First-principles data

r2SCAN predicts that CdAlGaSe4 [I-4] (remark: doubtful) has a mh* (harmonic average over directions) of 0.414 m₀.
PBE+D3 gives the (110) facet of CsCl-type RbBr [Pm-3m] (11.5 Å film) a calculated min. direct gap of 3.736 eV. As measured, bulk RbBr (rocksalt, Fm-3m) has a band gap of 7.4 eV.
MACE-MPA-0 (machine-learned potential) predicts that arsenic incorporated on the tin sublattice (AsSn) (site 1 of 3) in Au2CuSn3 [P-3m1] (1 in 18) has a ΔE_sub of 0.4 eV.
r2SCAN predicts that the (001) facet of ThBiSe [P4/nmm] (8.7 Å film) has a nearest-neighbor distance averaged over all atoms of 3.172 Å, a slab thickness between the outermost nuclei of 6.644 Å and a shortest interatomic contact of 3.103 Å.
PBEsol predicts that a (110)-cut slab of CoSi2 (about 11 Å thick, with Pt for the outermost Si) has a workfunction of 5.4 eV.
r2SCAN gives a neutral H vacancy in SrH2 [Fm-3m] (24-atom cell) (remark: doubtful: the moment doesn't fit the electron count, so bands are partly filled on this k-mesh) a total magnetization of the cell of 0.760 μ_B and a highest spin magnetic moment among all atomic sites of 0.021 μ_B.
PBEsol gives ScHgGaO4 [R3m] (remark: without LO-TO splitting) a highest optical phonon frequency at Γ of 636 1/cm.
LAK gives α-quartz SiO2 (remark: doubtful: it includes the strain energy of another functional's geometry) a ΔHf of -3.1 eV/atom. Experiment gives SiO2 (P3221) a formation enthalpy of -910.7 kJ/mol (α-quartz, 298 K).
PBE gives the (100) surface of Al3As2Sb [Imm2] (6.2 Å film) an ionization potential of 5.1 eV.
PBE+D3(BJ) predicts that a sheet of Sb2SSeI2 [Pmc21] (2 layers) has a cleaving energy of 0.6 J/m2.
PBE gives ordered TaAs0.25P0.75 [C2] a transverse elastic wave velocity in the polycrystal of 3.217 km/s and a Debye temperature from elastic wave velocities of 419.5 K.
PBE gives the (101) facet of tetragonal TiH2 (10.1 Å film) (remark: doubtful: it includes the strain energy of another functional's geometry) a surface energy σ of 1.2 J/m2.